{"formula": "α-cristobalite SiO₂(101) slab bearing 4.9 single silanols (≡Si-OH) per square nanometer of surface", "case": "band of the Ge-O stretch of OH bonded to Ge (mixed with the motion of the slab's own bonds; the lower in wavenumber of 2 such; one mode per cell) at the reacting site after the step Ge-O-H* + Hf(NMe2)4 → Ge-O-Hf(NMe2)3* + HNMe2 (earlier: GeCl4 binds at O-H and loses Cl as HCl, then H2O replaces the grafted group's Cl with OH, releasing HCl (three times)), simulation cell of 1.6 nm²", "xc": "r²SCAN+rVV10", "remark": "not checked against measurements; the product may have lower forms; less sure, as it couples to atoms that were held", "IR band intensity per simulation cell (electric field along the surface normal) [km/mol]": 1.1}